Q: What does rVV10 give for TlNbOBr₄ [No. 5] (P = 1 GPa) (remark: without LO-TO splitting)?
A: The highest Γ-point phonon frequency is 630 cm⁻¹.

Q: What does SevenNet-0 (machine-learned potential) give for YSc₃Ge₄ [No. 8]?
A: The enthalpy of formation is -0.86 eV atom⁻¹.

Q: What does HSE06+D3(BJ) give for CaThI4Br2 [C2]?
A: The volume is 39.4 A^3/atom.

Q: What does SevenNet-l3i5+D3(BJ) (machine-learned potential) give for ordered Mg₀.₅Cd₀.₂₅Hg₀.₂₅Te [No. 156] (+1% (0001) biaxial strain)?
A: The lowest q = 0 optical phonon frequency ν_opt (minus sign if imaginary) is 18.47 cm⁻¹.